DFT-PBEsol run on Pb5Ge2Sn3 (space group No. 44), +2% biaxial strain in the (010) plane, other dimensions held finished: density of states within about 0.2 eV of the Fermi level = 0.240 states/eV per atom, energy relative to the unstrained cell = 6.727 meV/atom, mean in-plane stress, positive in tension = 1.544 GPa
DFT (r2SCAN) run on ScHfLuTi5 (space group No. 38) finished: density of states within about 0.2 eV of the Fermi level = 0.834 states/eV per atom